Simulation summary

Q: What does rev-vdW-DF2//r2SCAN+rVV10 give for bis(cyclopentadienyl)nickel adsorbed on SiOCH, modeled as methylated amorphous SiO₂ with 2.8 Si-CH₃ and 1.4 OH per nm² (slab cell with a surface area of 1.45 nm²) (remark: not checked against measurements; one patch of a glass that a learned potential made; the slab may have a lower form)?
A: The molecular adsorption energy (negative if bound) is -0.55 eV.

Task: estimate the rev-vdW-DF2//r2SCAN+rVV10 result for (cyclopentadienyl)tris(dimethylamido)hafnium adsorbed on TiN(111) surface with 1 ML of F at the lattice positions of the next N layer (slab cell with a surface area of 0.93 nm²) (remark: not checked against measurements).
Answer: molecular adsorption energy (negative if bound) -0.59 eV

Q: What does r2SCAN+rVV10 give for tetrakis(dimethylamido)hafnium adsorbed on chlorinated monoclinic HfO2(-111), with 2.3 terminal Cl and 6.9 bridging Cl per nm² (1.31 nm² cell) (remark: not checked against measurements; includes the strain of a crowded layer)?
A: The molecular adsorption energy (negative if bound) is -0.73 eV.